First-principles data

Ta3Hf2CrSb2 (Pm) was studied in GGA-PBE, where its density of states N(E) averaged over approximately EF ± 0.2 eV equals 0.833 states/eV per atom, its near-EF spin polarization equals -31.24 % and its highest spin moment of any atom equals 1.496 μB.
Within GGA-PBEsol, ordered CoGe₀.₂₅Si₀.₇₅ (P2₁, #4) is found to have an average volume per atom of 11 Å³ per atom.
Within MACE-MPA-0 (machine-learned potential), Fe₃Rh (R3̄m, #166) is found to have an elastic modulus C44 of 67.09 GPa, a VRH Poisson's ratio of 0.334, a longitudinal wave velocity of the polycrystalline aggregate of 5.769 km/s, a polycrystalline transverse sound velocity of 2.883 km/s and a Debye temperature (elastic) of 410.7 K.
Within PBE+D3, Sn4S5Se3 (Cm) (Cm order with 46% unlike pairs) (remark: doubtful: it includes the strain energy of another functional's geometry) is found to have a ΔE relative to the Cm ordered structure (33% unlike pairs) of -4.588 meV atom⁻¹.
Within SevenNet-l3i5 (machine-learned potential), Na₂Mg₂CSe (Pmm2, #25) is found to have a formation energy of -0.1 eV per atom.
Within GGA-PBE, AlGaN2 (P3m1) (-0.5% uniaxial strain along [1-100]) is found to have a lattice constant a of 3.162 Å, a c-axis length of 5.147 Å, a D_calc of 4.633 g/cc, an average nearest-neighbour interatomic distance of 1.920 Å, a minimum first-shell distance around N of 1.908 Å and a longest center-to-vertex distance in the N coordination polyhedron of 1.982 Å.
Within r²SCAN, AlB₂N₃ (Cmc2₁, #36) is found to have a longest center-to-vertex distance in the Al coordination polyhedron of 1.859 Å.
CuSn3O4 (Pmm2) was studied in PBE+D3(BJ), where its formation energy equals -1.1 eV per atom.
Within PET-MAD-S 1.6 (machine-learned potential), NbW₂Mo₃ (C2/m, #12) is found to have a formation energy of 0.0 eV per atom.
Within r²SCAN, CdB₄Sn (Pmmm, #47) is found to have a density of states N(E) averaged over approximately EF ± 0.2 eV of 0.255 states/eV per atom.
Within GGA-PBE, a sheet of AuAlSe₂ (+3% equibiaxial in-plane strain) (remark: doubtful) is found to have a valence band maximum below the vacuum level of 5.4 eV.
Within GGA-PBEsol, GeSiN₂O (Cm, #8) is found to have a longest center-to-vertex distance in the Ge coordination polyhedron of 1.845 Å.